formula; case; method; remark; result
reaction Mo(N(CH3)2)2* + H* → Mo(N(CH3)2)* + HN(CH3)2* on Mo(111); -; harmonic transition-state theory on r²SCAN+rVV10//rev-vdW-DF2; "the same calculation in rev-vdW-DF2 missed its lab check on barriers; a lower minimum lies just before the saddle"; "log10 of the forward rate constant in s⁻¹ at 200 °C, per site at unit coverages -2.6; log10 of the forward rate constant in s⁻¹ at 300 °C, per site at unit coverages 0.3; log10 of the forward rate constant in s⁻¹ at 400 °C, per site at unit coverages 2.4"
*Rh(CH2CHCCH2) → *Rh + *CH2CHCCH2 on Rh(211); -; harmonic transition-state theory on rev-vdW-DF2; this method missed its lab check on barriers; "log10 of the forward rate constant in s⁻¹ at 200 °C 8.5; log10 of the forward rate constant in s⁻¹ at 300 °C 9.2; log10 of the forward rate constant in s⁻¹ at 400 °C 9.7; common logarithm of the rate constant of the back reaction in s⁻¹ per site, at 300 °C and unit coverages 11.4"
surface reaction CH3C(C)C(C)(CH3)O_ads → CH3C(C)C(CH3)O_ads + C_ads over Ru(0001); -; harmonic transition-state theory on r²SCAN+rVV10//rev-vdW-DF2; the same calculation in rev-vdW-DF2 missed its lab check on barriers; "log10 of the forward rate constant in s⁻¹ at 200 °C 6.0; log10 of the forward rate constant in s⁻¹ at 300 °C 7.4; log10 of the forward rate constant in s⁻¹ at 400 °C 8.3; common logarithm of the rate constant of the back reaction in s⁻¹ per site, at 300 °C and unit coverages 0.4"
dissociation of adsorbed COH into adsorbed CO and H on the Al/Ir-terminated IrAl(110) surface; -; harmonic transition-state theory on r²SCAN+rVV10//rev-vdW-DF2; "the same calculation in rev-vdW-DF2 missed its lab check on barriers; the saddle is mainly another motion than the bond's breaking"; "log10 of the forward rate constant in s⁻¹ at 200 °C 5.0; log10 of the forward rate constant in s⁻¹ at 300 °C 6.5; log10 of the forward rate constant in s⁻¹ at 400 °C 7.5; common logarithm of the rate constant of the back reaction in s⁻¹ per site, at 300 °C and unit coverages -9.5"
reaction between surface-bound NH3 and one bromine adatom that leaves NH2 and HBr adsorbed on the Si-terminated (10-11) face of hexagonal MoSi2; -; harmonic transition-state theory on rev-vdW-DF2; "this method missed its lab check on barriers; the surface itself rearranges"; "log10 of the forward rate constant in s⁻¹ at 200 °C, per site at unit coverages -0.6; log10 of the forward rate constant in s⁻¹ at 300 °C, per site at unit coverages 1.8; log10 of the forward rate constant in s⁻¹ at 400 °C, per site at unit coverages 3.4"
CHCHCCHCHC* dissociation into CCHCHC* and C2H2* on Co(0001); -; harmonic transition-state theory on r²SCAN+rVV10//rev-vdW-DF2; "the same calculation in rev-vdW-DF2 missed its lab check on barriers; its magnetic state may differ from rev-vdW-DF2's"; "log10 of the forward rate constant in s⁻¹ at 200 °C 3.5; log10 of the forward rate constant in s⁻¹ at 300 °C 5.2; log10 of the forward rate constant in s⁻¹ at 400 °C 6.4; common logarithm of the rate constant of the back reaction in s⁻¹ per site, at 300 °C and unit coverages 2.9"
dissociation of adsorbed CH3OH into adsorbed CH2OH and H on the Al/Rh-terminated RhAl(110) surface; -; harmonic transition-state theory on optB88-vdW//rev-vdW-DF2; the same calculation in rev-vdW-DF2 missed its lab check on barriers; "log10 of the forward rate constant in s⁻¹ at 200 °C 2.5; log10 of the forward rate constant in s⁻¹ at 300 °C 4.1; log10 of the forward rate constant in s⁻¹ at 400 °C 5.3; common logarithm of the rate constant of the back reaction in s⁻¹ per site, at 300 °C and unit coverages 5.0; log10 of the reactive sticking coefficient at 300 °C -5.8"
surface reaction SiClF* → SiF* + Cl* on the Si-terminated MnP-type RhSi(011) surface (axes b < a < c); -; harmonic transition-state theory on RPBE//rev-vdW-DF2; -; "log10 of the forward rate constant in s⁻¹ at 200 °C 9.5; log10 of the forward rate constant in s⁻¹ at 300 °C 10.1; log10 of the forward rate constant in s⁻¹ at 400 °C 10.5; common logarithm of the rate constant of the back reaction in s⁻¹ per site, at 300 °C and unit coverages 8.2"
scission of surface-bound CHCCHCHC into surface-bound CCHCHC and CH on the Al termination of θ-CuAl2(001); -; harmonic transition-state theory on RPBE//rev-vdW-DF2; the surface itself rearranges; "log10 of the forward rate constant in s⁻¹ at 200 °C -4.9; log10 of the forward rate constant in s⁻¹ at 300 °C -1.7; log10 of the forward rate constant in s⁻¹ at 400 °C 0.5; common logarithm of the rate constant of the back reaction in s⁻¹ per site, at 300 °C and unit coverages 1.1"
CH2NC(CH3)NC* → CH3CNCH2* + CN* on Ni-terminated δ-Ni2Si(100) (b < a < c); -; harmonic transition-state theory on r²SCAN+rVV10//rev-vdW-DF2; the same calculation in rev-vdW-DF2 missed its lab check on barriers; "log10 of the forward rate constant in s⁻¹ at 200 °C 6.3; log10 of the forward rate constant in s⁻¹ at 300 °C 7.5; log10 of the forward rate constant in s⁻¹ at 400 °C 8.4; common logarithm of the rate constant of the back reaction in s⁻¹ per site, at 300 °C and unit coverages 1.4"
splitting of surface-bound C2H4 into 2 surface-bound CH2 fragments on aluminum-terminated RuAl(100); -; harmonic transition-state theory on optB88-vdW//rev-vdW-DF2; the same calculation in rev-vdW-DF2 missed its lab check on barriers; "log10 of the forward rate constant in s⁻¹ at 200 °C -8.3; log10 of the forward rate constant in s⁻¹ at 300 °C -4.4; log10 of the forward rate constant in s⁻¹ at 400 °C -1.7; common logarithm of the rate constant of the back reaction in s⁻¹ per site, at 300 °C and unit coverages 0.6; log10 of the reactive sticking coefficient at 300 °C -12.3"
Al(C2H5)2Br(ads) → Al(C2H5)Br(ads) + C2H5(ads) on Al3Ta(110) with Al termination; -; harmonic transition-state theory on r²SCAN+rVV10//rev-vdW-DF2; "the same calculation in rev-vdW-DF2 missed its lab check on barriers; no saddle was found on the path"; "log10 of the forward rate constant in s⁻¹ at 200 °C 10.5; log10 of the forward rate constant in s⁻¹ at 300 °C 11.2; log10 of the forward rate constant in s⁻¹ at 400 °C 11.7; common logarithm of the rate constant of the back reaction in s⁻¹ per site, at 300 °C and unit coverages 13.1; log10 of the reactive sticking coefficient at 300 °C 0.0"
the reaction OH* → H* + O* on Ir(111) precovered with 5.8 O per nm²; 1.03 nm² cell; harmonic transition-state theory on optB88-vdW//rev-vdW-DF2; "the same calculation in rev-vdW-DF2 missed its lab check on clean surfaces' barriers; the barrier may be too high, as the path starts above the reactants' lowest state"; "log10 of the forward rate constant in s⁻¹ at 200 °C -1.8; log10 of the forward rate constant in s⁻¹ at 300 °C 0.7; log10 of the forward rate constant in s⁻¹ at 400 °C 2.5; common logarithm of the rate constant of the back reaction in s⁻¹ per site, at 300 °C and unit coverages 2.8"
NbF5 + SiI3 → NbF4 + SiFI3 reaction with all species adsorbed on Si-terminated NbSi2(10-12); -; harmonic transition-state theory on optB88-vdW//rev-vdW-DF2; "the same calculation in rev-vdW-DF2 missed its lab check on barriers; further bonds break past the saddle"; "log10 of the forward rate constant in s⁻¹ at 200 °C, per site at unit coverages 6.8; log10 of the forward rate constant in s⁻¹ at 300 °C, per site at unit coverages 7.7; log10 of the forward rate constant in s⁻¹ at 400 °C, per site at unit coverages 8.3; common logarithm of the rate constant of the back reaction in s⁻¹ per site, at 300 °C and unit coverages 8.6"
elementary step Al(C2H5)I2* → Al(C2H5)I* + I* on the Al-terminated (110) surface of γ-TiAl; -; harmonic transition-state theory on r²SCAN+rVV10//rev-vdW-DF2; "the same calculation in rev-vdW-DF2 missed its lab check on barriers; the slab's lower magnetic state isn't used"; "log10 of the forward rate constant in s⁻¹ at 200 °C 11.9; log10 of the forward rate constant in s⁻¹ at 300 °C 11.9; log10 of the forward rate constant in s⁻¹ at 400 °C 12.0; common logarithm of the rate constant of the back reaction in s⁻¹ per site, at 300 °C and unit coverages 11.7; log10 of the reactive sticking coefficient at 300 °C 0.0"
the reaction cyclo[CH2CH2CH2CH2CH2]* → cyclo[CH2CH2CH2CH2CH]* + H* on Si-terminated C49-TiSi2(021) (axes a < c < b); -; harmonic transition-state theory on RPBE//rev-vdW-DF2; the reactant is unbound in this method, so this means little; "log10 of the forward rate constant in s⁻¹ at 200 °C -4.0; log10 of the forward rate constant in s⁻¹ at 300 °C -1.2; log10 of the forward rate constant in s⁻¹ at 400 °C 0.8"
reaction AlCpI* → AlI* + (Cp)* on Al/Sc-terminated Al3Sc(111); -; harmonic transition-state theory on optB88-vdW//rev-vdW-DF2; the same calculation in rev-vdW-DF2 missed its lab check on barriers; "log10 of the forward rate constant in s⁻¹ at 200 °C 9.8; log10 of the forward rate constant in s⁻¹ at 300 °C 10.1; log10 of the forward rate constant in s⁻¹ at 400 °C 10.4; common logarithm of the rate constant of the back reaction in s⁻¹ per site, at 300 °C and unit coverages 6.3"
reaction Ru(PF3)* → Ru* + PF3* on Ru/Si-terminated CsCl-type RuSi(110); -; harmonic transition-state theory on RPBE//rev-vdW-DF2; "the saddle has no imaginary mode on a rigid slab; the surface itself rearranges; an earlier saddle may be higher"; "log10 of the forward rate constant in s⁻¹ at 200 °C -2.2; log10 of the forward rate constant in s⁻¹ at 300 °C 0.3; log10 of the forward rate constant in s⁻¹ at 400 °C 2.0; common logarithm of the rate constant of the back reaction in s⁻¹ per site, at 300 °C and unit coverages 1.9"
the reaction Pt(CH3C(O)CHC(CH2)O)(acac)* → Pt(acac)* + CH3C(O)CHC(CH2)O* on Si-terminated PtSi(011) (axes b < a < c); acac: acetylacetonate; harmonic transition-state theory on rev-vdW-DF2; "this method missed its lab check on barriers; the barrier may be far too high, as the path may not begin at the reactant's lowest pose"; "log10 of the forward rate constant in s⁻¹ at 200 °C 8.6; log10 of the forward rate constant in s⁻¹ at 300 °C 9.5; log10 of the forward rate constant in s⁻¹ at 400 °C 10.1; common logarithm of the rate constant of the back reaction in s⁻¹ per site, at 300 °C and unit coverages -0.5"
the reaction Ta(NH)Br* → TaNBr* + H* on N-terminated ε-TaN(10-11); -; harmonic transition-state theory on rev-vdW-DF2; this method missed its lab check on barriers; "log10 of the forward rate constant in s⁻¹ at 200 °C 6.1; log10 of the forward rate constant in s⁻¹ at 300 °C 7.3; log10 of the forward rate constant in s⁻¹ at 400 °C 8.2; common logarithm of the rate constant of the back reaction in s⁻¹ per site, at 300 °C and unit coverages 0.6"
SiClF2(ads) → SiClF(ads) + F(ads) on Si-terminated NiSi2(111); -; harmonic transition-state theory on r²SCAN+rVV10//rev-vdW-DF2; the same calculation in rev-vdW-DF2 missed its lab check on barriers; "log10 of the forward rate constant in s⁻¹ at 200 °C 0.9; log10 of the forward rate constant in s⁻¹ at 300 °C 2.9; log10 of the forward rate constant in s⁻¹ at 400 °C 4.3; common logarithm of the rate constant of the back reaction in s⁻¹ per site, at 300 °C and unit coverages 5.8"
SiCl2CH3(ads) → SiClCH3(ads) + Cl(ads) on Si-terminated CoSi2(111); -; harmonic transition-state theory on r²SCAN+rVV10//rev-vdW-DF2; the same calculation in rev-vdW-DF2 missed its lab check on barriers; "log10 of the forward rate constant in s⁻¹ at 200 °C 10.7; log10 of the forward rate constant in s⁻¹ at 300 °C 11.0; log10 of the forward rate constant in s⁻¹ at 400 °C 11.2; common logarithm of the rate constant of the back reaction in s⁻¹ per site, at 300 °C and unit coverages 9.6"
surface reaction Al(N(CH3)2)Br2(ads) → Al(N(CH3)2)Br(ads) + Br(ads) on aluminum-terminated Al3Ti(110); -; harmonic transition-state theory on rev-vdW-DF2; this method missed its lab check on barriers; "log10 of the forward rate constant in s⁻¹ at 200 °C 10.9; log10 of the forward rate constant in s⁻¹ at 300 °C 11.2; log10 of the forward rate constant in s⁻¹ at 400 °C 11.4; common logarithm of the rate constant of the back reaction in s⁻¹ per site, at 300 °C and unit coverages 11.9; log10 of the reactive sticking coefficient at 300 °C 0.0"
Mo(NH3)F* rearrangement to Mo(NH2)(HF)* over Mo/N-terminated β-Mo2N(001); -; harmonic transition-state theory on optB88-vdW//rev-vdW-DF2; "the same calculation in rev-vdW-DF2 missed its lab check on barriers; probably too high; no saddle, and the path may rise further"; "log10 of the forward rate constant in s⁻¹ at 200 °C -3.8; log10 of the forward rate constant in s⁻¹ at 300 °C -0.6; log10 of the forward rate constant in s⁻¹ at 400 °C 1.7; log10(k_rev/s⁻¹) at 300 °C 7.7"
reaction cyclo[C(CH2CH3)CH2CH2CH2CH]* → cyclo[C(CH2CH3)CH2CH2CHCH]* + H* on Ni/Si-terminated NiSi(010) (axes b < a < c); -; harmonic transition-state theory on r²SCAN+rVV10//rev-vdW-DF2; the same calculation in rev-vdW-DF2 missed its lab check on barriers; "log10 of the forward rate constant in s⁻¹ at 200 °C 0.5; log10 of the forward rate constant in s⁻¹ at 300 °C 2.7; log10 of the forward rate constant in s⁻¹ at 400 °C 4.2; common logarithm of the rate constant of the back reaction in s⁻¹ per site, at 300 °C and unit coverages 3.9; log10 of the reactive sticking coefficient at 300 °C 0.0"
the reaction HCl* + O* → OH* + Cl* on Si-terminated IrSi(011) (axes b < a < c); -; harmonic transition-state theory on r²SCAN+rVV10//rev-vdW-DF2; the same calculation in rev-vdW-DF2 missed its lab check on barriers; "log10 of the forward rate constant in s⁻¹ at 200 °C, per site at unit coverages 11.5; log10 of the forward rate constant in s⁻¹ at 300 °C, per site at unit coverages 11.8; log10 of the forward rate constant in s⁻¹ at 400 °C, per site at unit coverages 12.0; common logarithm of the rate constant of the back reaction in s⁻¹ per site, at 300 °C and unit coverages -10.5"
decomposition of adsorbed BHOCH(CH2N(CH3)2)(CH3) to adsorbed BOCH(CH2N(CH3)2)(CH3) and adsorbed H over Ni(111); -; harmonic transition-state theory on RPBE//rev-vdW-DF2; -; "log10 of the forward rate constant in s⁻¹ at 200 °C 12.9; log10 of the forward rate constant in s⁻¹ at 300 °C 13.1; log10 of the forward rate constant in s⁻¹ at 400 °C 13.1; common logarithm of the rate constant of the back reaction in s⁻¹ per site, at 300 °C and unit coverages 9.1"
the reaction Ni(CH3N(CH3)CH2CHN(CH3)CH3)* → Ni* + CH3N(CH3)CH2CHN(CH3)CH3* on Al/Ni-terminated NiAl(110); -; harmonic transition-state theory on RPBE//rev-vdW-DF2; "the saddle has no imaginary mode on a rigid slab; DFT didn't follow the whole path"; "log10 of the forward rate constant in s⁻¹ at 200 °C -3.8; log10 of the forward rate constant in s⁻¹ at 300 °C -1.0; log10 of the forward rate constant in s⁻¹ at 400 °C 0.9; common logarithm of the rate constant of the back reaction in s⁻¹ per site, at 300 °C and unit coverages 6.2"
the reaction Ti(N(CH3)2)2(HCl)(NH)Cl* → Ti(N(CH3)2)2(NH)Cl* + HCl* on N/Ti-terminated TiN(100); -; harmonic transition-state theory on RPBE//rev-vdW-DF2; "freeing the products takes more than this barrier; only an estimate, as no saddle converged; a reactant or product has no intact minimum"; "log10 of the forward rate constant in s⁻¹ at 200 °C 13.0; log10 of the forward rate constant in s⁻¹ at 300 °C 13.1; log10 of the forward rate constant in s⁻¹ at 400 °C 13.1"
Si3H8(ads) → SiH3SiH2SiH2(ads) + H(ads) on TiSi(210) (Si termination, b < c < a setting); -; harmonic transition-state theory on optB88-vdW//rev-vdW-DF2; "the same calculation in rev-vdW-DF2 missed its lab check on barriers; an adsorbate has partly split; it probably has a faster way to split"; "log10 of the forward rate constant in s⁻¹ at 200 °C 10.4; log10 of the forward rate constant in s⁻¹ at 300 °C 10.7; log10 of the forward rate constant in s⁻¹ at 400 °C 11.0; common logarithm of the rate constant of the back reaction in s⁻¹ per site, at 300 °C and unit coverages 9.0"
CH2C(O)CHNCHO* dissociation into OCHNCHCO* and CH2* on Cu(111); -; harmonic transition-state theory on optB88-vdW//rev-vdW-DF2; the same calculation in rev-vdW-DF2 missed its lab check on barriers; "log10 of the forward rate constant in s⁻¹ at 200 °C -1.0; log10 of the forward rate constant in s⁻¹ at 300 °C 1.6; log10 of the forward rate constant in s⁻¹ at 400 °C 3.4; common logarithm of the rate constant of the back reaction in s⁻¹ per site, at 300 °C and unit coverages 12.0"